Q: What does r2SCAN+rVV10 give for the band of the O-H stretch of weakly hydrogen-bonded OH bonded to two Hf (one mode per cell) at the reacting site before the step O-H* + O-HfCl3* → (O)2HfCl2* + HCl (earlier: HfCl4 binds at O-H and loses Cl as HCl; one surface proton had also moved) on hydroxylated m-HfO2(001) with 7.6 bridging OH/nm² (computational cell 1.1 nm² in area)?
A: The mean length of the stretching bonds is 0.965 Å, the Cartesian force constant between the bond's two atoms (along the bond) is 47.6 eV/Å² and the hydrogen-bond length from H to Cl is 2.62 Å.

Q: What does r2SCAN+rVV10//rev-vdW-DF2 give for the reaction MoOCl4* → MoCl4* + O* on Si-terminated Mo3Si(110) precovered with 17.7 Mo per nm² (1.35 nm² cell) (remark: the same calculation in rev-vdW-DF2 missed its lab check on clean surfaces' barriers; an adsorbed state may be short-lived; it may split as it lands; the saddle has no imaginary mode on a rigid slab; a reactant or product has no intact minimum)?
A: The activation barrier from the adsorbed reactant is 0.23 eV.

Task: estimate the r2SCAN on HSE06 geometries result for Hf at the Ga position neighboring Ca at the Ga position in beta-Ga2O3 (space group C2/m, monoclinic) (charge +1, spin 1/2, on the Ga site with 6 O at a mean 2.00 Å and the Ga site with 6 O at a mean 2.00 Å, about C1 symmetry, nucleus: Ga with 6 O at 1.93 to 2.07 Å, 2.07 Å from the atom with the most spin) (remark: the isotropic part lacks core polarization; in a test radical the isotropic part was over 25% off the all-electron value).
Answer: isotropic ⁶⁹Ga hyperfine coupling a -43.6 MHz and axial ⁶⁹Ga hyperfine coupling b (A∥ = a + 2b) -0.63 MHz

Q: What does ωB97M-V/C-PCM//B3LYP-D4 with no outer waters and a literature proton hydration energy give for the reaction [Hg(C2H8N2)(H2O)3]²⁺ ⇌ [Hg(C2H8N2)(OH)(H2O)]⁺ + H2O + H⁺ in aqueous solution (ligand, in any protonation state: ethylenediamine) (remark: the same calculation in ωB97M-V/SMD missed its lab check)?
A: The pKa at 25 °C is -1.6.

Task: estimate the r2SCAN+rVV10 result for the reaction B(C2H5)3(g) + H* → B(C2H5)2* + C2H6(g) (exchange with a surface group; the molecule's C atom bonds to the surface group's H atom, and the rest of the molecule stays on the surface) at a surface Ga atom on H-covered GaN(0001) (H on three top atoms in four, 1.05 nm² cell) (remark: not checked against measurements; a lower path may exist).
Answer: activation barrier (from the adsorbed state) 1.67 eV, transition-state energy (relative to the separated reactants) 0.99 eV, reverse barrier (from the adsorbed products) 1.22 eV and overall barrier (largest rise from any state to a later one, desorption included) 1.67 eV

Task: estimate the BEEF-vdW on rescaled rev-vdW-DF2 geometries result for Rh in place of one Cu atom 2.5 Å below the Cu(110) surface (remark: the same calculation in rev-vdW-DF2 missed its lab check on pure metals).
Answer: substitution energy (Rh taken from solid Rh, Cu returned to solid Cu) 0.06 eV and segregation energy (from the like site 3.7 Å deep, negative if this site is favored) 0.18 eV

Task: estimate the DFT (LDA) result for charge-compensated Ho-doped tetragonal Hf0.5Zr0.5O2 (P42/nmc) with Ho on 12.5% of cation sites and vacancies on 3.12% of O sites (unstressed, disorder represented by a single Hf14Zr14Ho4O62 quasirandom cell) (remark: the same calculation in r2SCAN+rVV10 missed its lab check).
Answer: energy relative to the polar Pca21 phase -31.5 meV per formula unit

Task: estimate the result of a mean-field microkinetic model on optB88-vdW//rev-vdW-DF2 (worse than guessing on published processes) for thermal ALD of NiSi on Ni/Si-terminated NiSi(111) from Ni(Me-amd)2, then SiH2I2 (doses: 10 Pa for 2 s then 100 Pa for 10 s, with 5 s purges, Me-amd: N,N'-dimethylacetamidinate) (remark: this model missed its lab check; growth from the precursor alone may be false; the precursor already loosens a ligand as it lands; the model has no sink for the precursor's carbon, so any that stays limits growth; unlimited, CVD-like growth from an endless supply of gas, off the film's composition, with solid C favoured; the precursor alone deposits more if its residues can form a compound; not yet steady).
Answer: net Ni growth per cycle (200 °C) 0.62 atoms/nm² and net Si growth per cycle (200 °C) 0.00 atoms/nm²

Q: What does a mean-field microkinetic model on r2SCAN+rVV10//rev-vdW-DF2 (worse than guessing on published processes) give for thermal ALD of Ni on Ni(111) from Ni(tmeda)Cl2, then Si2H6 (doses: 10 Pa for 2 s then 100 Pa for 10 s, with 5 s purges, tmeda: tetramethylethylenediamine) (remark: this model missed its lab check; the model has no sink for the precursor's carbon, so any that stays limits growth; some by-products' volatility is assumed; the precursor may be bound too weakly, as this method favours another spin; no growth of Ni, with solid NiSi favoured; that may be false, as this functional puts deposition too far uphill)?
A: The net Ni growth per cycle (200 °C) is 0.082 atoms/nm².

Q: What does DFT-r2SCAN give for a vacant C site neighboring Al at the Si position in 4H-SiC (4H polytype, charge -1, Cs symmetry, local vibrational mode: the only one, mostly of atoms other than the defect's Al, in a phonon gap) (remark: its lab check passed, but had no case like this; the ground state's spin is unsure)?
A: The harmonic wavenumber is 690 cm-1.

Task: estimate the collision-limit rate theory on ωB97M-V//ωB97X-D3(BJ) result for the gas-phase formation of Ta(CH3)2Cl3 and Al(CH3)2Cl from Ta(CH3)Cl4 and Al(CH3)3 via ligand exchange (remark: not checked against measurements; no saddle was found, and the real rate may be far lower).
Answer: log10 of an upper bound on the rate constant in cm³ molecule⁻¹ s⁻¹ (100 °C, high-pressure limit) -9.5, log10 of an upper bound on the rate constant in cm³ molecule⁻¹ s⁻¹ (200 °C, high-pressure limit) -9.5, log10 of an upper bound on the rate constant in cm³ molecule⁻¹ s⁻¹ (300 °C, high-pressure limit) -9.4 and log10 of an upper bound on the rate constant in cm³ molecule⁻¹ s⁻¹ (400 °C, high-pressure limit) -9.4

Task: estimate the r2SCAN+rVV10 result for the reaction Si-Si + CH3OH → Si-OCH3 + H-Si of one molecule with one Si-Si bond in amorphous hydrogenated silicon with 10 at.% hydrogen content (simulated as H12Si108) (at one 2.38 Å bond picked as typical, with the attacked Si bonded to 4 Si, and the leaving Si to 4 Si at angles of 96°, 110° and 131° to the bond, at the transition state) (remark: a learned potential made the glass; other bonds change too; the highest of 2 saddles).
Answer: Bader charge of the attacked Si -0.07 e, Bader charge of the leaving Si 0.09 e, Bader charge of the molecule's O -1.29 e and Bader charge of the transferred H -0.12 e